Computed values

When tin dichloride (SnCl2) (space group C2/m, No. 12) (+2.4% biaxial strain in the (100) plane) is calculated with HSE06, the calculated band gap is 2.68 eV. In the lab, unstrained SnCl2 (Pnma) shows a band gap of 3.9 eV. We ran PBEsol+DMFT on AlCuNiSr (space group R3m, No. 160) and found that its calculated band gap is 0.00 eV. We ran HSE06 on SnCs2Se3 (space group Cmcm, No. 63) and found that its calculated band gap is 1.38 eV. When HgAs2O6 (space group P-31m) is calculated with HSE06@PBE, the calculated band gap is 2.40 eV. When LiKTe (space group P-6m2, No. 187) (on the lattice of KLiSe) is calculated with BLYP, the calculated band gap is 2.30 eV. When delafossite silver gallate (space group R-3m, No. 166) (+2% uniaxial strain along [11-20], other dimensions held) is calculated with GW (G0W0@HSE06), the calculated band gap is 2.36 eV. Experimentally, unstrained AgGaO2 (α, delafossite, R-3m) has a band gap of 2.38 eV. We ran WC on Cr3V2 (space group I4/mmm, No. 139) and found that its calculated band gap is 0.00 eV. We ran LDA on SnY (space group P21/m, No. 11) and found that its calculated band gap is 0.00 eV. We ran HSEsol on ScAlB4 (space group P6/mmm) (1 + 1 superlattice) and found that its calculated band gap is 0.00 eV. We ran HSE06 on Au8WMo (space group Cmmm, No. 65) and found that its calculated band gap is 0.00 eV. We ran r2SCAN on HfMgSb (space group P4/nmm, No. 129) and found that its calculated band gap is 0.00 eV. When Al4GaAs4Sb (space group I-4m2, No. 119) is calculated with r2SCAN, the calculated band gap is 1.30 eV. When scandium orthotantalate (ScTaO4) (space group I-4m2, No. 119) (-1.5% uniaxial strain along [001]) is calculated with DD-RSH-CAM, the calculated band gap is 5.09 eV. We ran HSE06 on V2W2CN3 (space group Cmmm, No. 65) and found that its calculated band gap is 0.00 eV. When 3C-aluminium nitride (-1% uniaxial strain along [110]) is calculated with evGW0@r²SCAN, the calculated band gap is 5.18 eV. Measurements on unstrained AlN (zinc blende, F-43m) find a band gap of 5.34 eV (indirect). When In3AsSb2 (space group P-4m2, No. 115) is calculated with r²SCAN+rVV10, the calculated band gap is 0.00 eV.